DFT results

r2SCAN run on monoclinic Sc3Se4 (C2/m), (100) slab, half a plane of Sc termination above 2 Se finished: surface relaxation Δz of the outer Sc atoms (relative to the slab center, outward positive) = -0.57 Å
HSE06 run on V2Te2O9 (P21/c), interstitial O finished: (4+/3+) CTL above the VBM = 0.64 eV, (4+/3+) CTL below the CBM = 2.59 eV, (3+/2+) CTL above the VBM = 0.66 eV, (3+/2+) CTL below the CBM = 2.57 eV, (2+/0) CTL above the VBM = 1.25 eV, (2+/0) CTL below the CBM = 1.99 eV
r2SCAN run on orthorhombic Ga6Mn2Hf3 (Pmmn), (001) slab, Hf termination above 2 Ga and 2 Hf and, on the other side, Ga termination above Ga and 4 Mn finished: mean E_surf = 1.60 J/m², mean tensile surface stress τ (in-plane average) = 1.0 N/m
r2SCAN with HSE06 band edges run on Ga7AlAs8 (F-43m), O on As's site, site 16e at 0.38 0.38 0.38 finished: E_ZPL (electron capture, initial charge +1) = 0.80 eV, lattice relaxation energy for electron capture by the +1 charge state = 0.31 eV, mean energy of the phonons coupled to electron capture by a center of charge +1 = 18 meV, HR factor S, lower limit (e⁻ capture, charge state +1) = 17.4, classical activation energy for non-radiative electron capture by a centre of charge +1 = 0.20 eV, luminescence band maximum for radiative capture of an electron by the defect with charge +1 = 0.49 eV
r2SCAN run on MoSi2-type CuHf2, (001) slab, Cu termination above Hf and, on the other side, Hf termination above Hf finished: mean E_surf = 1.89 J/m², mean tensile surface stress τ (in-plane average) = 1.1 N/m
r2SCAN+rVV10 with HSE06 band edges run on rhombohedral AlInAs2 (R3m), As-on-In antisite (As_{In}), in the growth environment that most promotes this defect finished: formation energy with the Fermi level at midgap = 1.36 eV
r2SCAN run on Nb2Se3 (P21/m), neutral Nb vacancy, site 2e at 0.32 0.25 0.5, Nb-rich finished: energy of formation with atoms fixed at their unrelaxed positions = 2.54 eV
r2SCAN run on tetragonal Co2CaGeSi (I4mm), (001) slab, half a plane of Ca termination above Si finished: vacuum work function = 1.89 eV